Simulation summary

According to r²SCAN, Li4PaS8Sc3 in R-3m, No. 166 has a Fermi-level density of states of 0.39 per eV per atom.

At the r²SCAN level, Ca2Au3In4Ge2 in Cmmm shows a Fermi-level density of states of 0.36 per eV per atom.

According to r²SCAN+U, Ba2Co4Gd2O11 in P2/m, No. 10 has a Fermi-level density of states of 0.10 per eV per atom.

At the r²SCAN level, GaSi3W2 in P4mm, No. 99 shows a Fermi-level density of states of 0.30 per eV per atom.